DFT results

- 5-atom nickel cluster adsorbed on θ-TaN(0001) whose next N sites are all filled by NH, minimum-energy configuration found, non-reacted with the surface: r2SCAN+rVV10 (remark: this method missed its lab check; a lower flat form between the capping groups may have been missed; a much lower form may have been missed; rests on an intact structure that is metastable against reacting with the surface; the program warned about an electronic state; the slab's magnetism may be an artefact; a cluster changed between flat and heaped in this method; the flat form may be barely stable, or a saddle; an idealized termination) reaction energy for dissociation into adsorbed fragments of 3 and 2 atoms 0.11 eV